First-principles data

Crystal, Case, Theory, Remark, Desorption energy of the gaseous product [eV]
hydroxylated low-quartz SiO2(0001) with 9.7 geminal Si-OH per nm², "etch step (*O)2Si(OH)2 + HF(g) + H2O(g) → (*O)SiF(OH)2 + *OH + H2O(g) (HF breaking the Si-O back bond, with H2O as the proton's relay), 1.44 nm² supercell", ωB97M-V//r2SCAN+rVV10 with a CCSD(T) cluster correction, not checked against measurements; a better way to the gas may need less, 0.55
"Si(100)-(2×1), with one F on each dimer atom", "etch step (*Si)2(*SiF)Si• + Br2(g) → (*Si)2(*SiF)SiBr + Br(g) (the dangling bond taking Br from Br2), 1.18 nm² cell", r2SCAN+rVV10, not checked against measurements; other bonds change too, 1.76